Simulation summary

With DFT-r2SCAN, we obtain for the (110) surface of potassium zinc oxide (K2Zn3O4) in C2/c an ionization energy of 3.09 eV.
With r²SCAN+rVV10, we obtain for the (111) surface of mercury beryllium telluride (HgBe3Te4) in I-42m (remark: may be polar) a surface energy of 0.64 J/m2.
Calculations on the (10-11) surface of vanadium gallium nitride (V3Ga2N2) in P-6m2 with DFT-r2SCAN yield a surface energy of 1.42 J/m2.
With DFT-r2SCAN, we obtain for the (100) surface of CuZr2S4 in Fd-3m (another cut) a surface energy of 0.67 J/m2.
Calculations on Ba7Sr6Hg(O2)14 in P1 with DFT-r2SCAN yield an energy of formation of -1.93 eV/atom.
Calculations on the intermetallic PdAu7 (114) surface in I4/mmm with DFT-r2SCAN yield a work function of 5.21 eV.
With r²SCAN+rVV10, we obtain for GdMg3(BF4)8 in P-1 (remark: the magnetic order is undecided) a largest atomic moment of 7.08 μB, a magnetisation of 0.19 T and a lead of parallel spins over the best other order of 0.0 meV per magnetic atom.
Calculations on the MoTc7As15Te (101) surface in Pm with RPBE yield an adsorption energy of OH by RPBE of -0.25 eV and an adsorption energy of H less that of OH by RPBE of 0.36 eV.